First-principles data

hybrid DFT (HSE06) gives an added O atom (bonded to 1 H at 0.97 Å and 2 Ga at 1.99 to 2.01 Å; 0.6 Å into the amorphous SiO2 from the interface at the Ga face (0001) of GaN) at a Ga dangling bond (backed by three N) with added OH (charge 0; 0.4 Å into the amorphous SiO2 from the interface at the Ga face (0001) of GaN) in a stack of SiO2 on the polar faces of GaN (remark: one small model of the interface) an IAO atomic charge of oxygen in the electronic ground state of -0.70 e.
hybrid DFT (HSE06) gives an O atom (bonded to 1 Ga at 1.85 Å, 1 Zn at 2.01 Å and 1 In at 2.13 Å; 3.1 Å from the defect's centre; 4.5 Å into the amorphous InGaZnO4 from the interface) at an O vacancy with added F (charge +1; 1.9 Å into the amorphous InGaZnO4 from the interface) in a stack of amorphous SiO2 on amorphous InGaZnO4 (model 2) (remark: one small model of the interface) an IAO atomic charge of oxygen in the electronic ground state of -0.93 e.
hybrid DFT (HSE06) gives an O atom (bonded to 2 Si at 1.62 Å with an angle of 128°; 2.2 Å from the defect's centre; 5.3 Å into the amorphous SiO2 from the interface) at a Si dangling bond (backed by three O) with added Cl (charge 0; 4.6 Å into the amorphous SiO2 from the interface) in a stack of Si$_{0.75}$Ge$_{0.25}$(110)/SiO$_2$ heterostructure with the Si$_{0.75}$Ge$_{0.25}$ epitaxially strained to Si (remark: one small model of the interface) an IAO atomic charge of oxygen in the electronic ground state of -0.91 e.
HSE06 on HSE06+D3(BJ) geometries predicts that an O atom (bonded to 3 Hf at 1.97 to 2.23 Å; 3.8 Å from the defect's centre; 4.2 Å into the amorphous HfO2 from the interface) at an O vacancy with added F (charge +1; 1.0 Å into the amorphous HfO2 from the interface) in a stack of a-HfO$_2$ on monolayer MoS$_2$ (remark: one small model of the interface) has an IAO atomic charge of oxygen in the electronic ground state of -0.74 e.
hybrid DFT (HSE06) predicts that an O atom (bonded to 2 Si at 1.61 to 1.63 Å with an angle of 140°; 1.6 Å from the defect's centre; 2.9 Å into the amorphous SiO2 from the interface) at a Si dangling bond (backed by three O) (charge 0; spin moment 1 μB; 3.3 Å into the amorphous SiO2 from the interface) in a stack of SiO$_2$-covered Si(001) strained by 1.5% in biaxial compression (remark: one small model of the interface) has an IAO atomic charge of oxygen in the electronic ground state of -0.91 e.
hybrid DFT (HSE06) gives an added O atom (bonded to 2 Al at 1.80 to 1.86 Å and 1 Ga at 2.02 Å; 0.6 Å into the amorphous Al2O3 from the interface) at interstitial O (charge -2; 0.6 Å into the amorphous Al2O3 from the interface) in a stack of amorphous Al$_2$O$_3$ on an amorphous InGaZn$_4$O$_7$ substrate (remark: one small model of the interface; includes a wider rearrangement of the stack) an IAO atomic charge of oxygen in the electronic ground state of -0.89 e.
hybrid DFT (HSE06) gives an O atom (bonded to 1 H at 1.03 Å, 1 Si at 1.63 Å and 1 Hf at 2.17 Å; bonded to the added H; 0.8 Å into the amorphous SiO2 from the interface) at interstitial H (charge +1; 0.6 Å into the amorphous SiO2 from the interface) in a stack of (001)-oriented monoclinic HfO$_2$ on amorphous SiO$_2$ (remark: one small model of the interface) an IAO atomic charge of oxygen in the electronic ground state of -0.80 e.
hybrid DFT (HSE06) predicts that an O atom (bonded to 1 Si at 1.64 Å and 2 Zr at 2.08 to 2.75 Å; 3.5 Å from the defect's centre; 0.9 Å into the amorphous SiO2 from the interface) at interstitial H (charge +1; 2.0 Å into the amorphous SiO2 from the interface) in a stack of amorphous ZrO$_2$ on an amorphous SiO$_2$ substrate (remark: one small model of the interface) has an IAO atomic charge of oxygen in the electronic ground state of -0.91 e.
hybrid DFT (HSE06) gives an O atom (bonded to 2 Al at 1.77 to 1.87 Å and 1 In at 2.16 Å; 2.4 Å from the defect's centre; 0.6 Å into the amorphous Al2O3 from the interface) at an O vacancy (charge 0; 0.4 Å into the amorphous Al2O3 from the interface) in a stack of amorphous Al2O3 on amorphous In3GaZn2O8 (remark: one small model of the interface) an IAO atomic charge of oxygen in the electronic ground state of -0.94 e.
hybrid DFT (HSE06) gives an O atom (bonded to 1 Ge at 1.77 Å and 2 Hf at 2.24 to 2.40 Å; 3.7 Å from the defect's centre; 0.8 Å into the amorphous HfO2 from the interface) at a Ge dangling bond (backed by three Ge) with added F (charge 0; at the interface) in a stack of HfO2 on Ge(001) (remark: one small model of the interface) an IAO atomic charge of oxygen in the electronic ground state of -0.84 e.
hybrid DFT (HSE06) predicts that an O atom (bonded to 2 Al at 1.69 to 1.70 Å with an angle of 137°; 3.1 Å from the defect's centre; 1.4 Å into the amorphous Al2O3 from the interface) at an O vacancy (charge 0; 1.0 Å into the amorphous Al2O3 from the interface) in a stack of Al$_2$O$_3$ on In$_{0.5}$Ga$_{0.5}$As(001) with As termination (remark: one small model of the interface; the alloy is an ordered stand-in; includes a wider rearrangement of the stack) has an IAO atomic charge of oxygen in the electronic ground state of -0.95 e.
hybrid DFT (HSE06) gives an O atom (bonded to 2 Si at 1.62 to 1.70 Å with an angle of 133°; 1.6 Å from the defect's centre; 0.1 Å into the Si from the interface) at a Si dangling bond (backed by two Si and one O) (charge +1; 0.9 Å into the Si from the interface) in a stack of HfO$_2$/Si(001) stack (remark: one small model of the interface) an IAO atomic charge of oxygen in the electronic ground state of -0.85 e.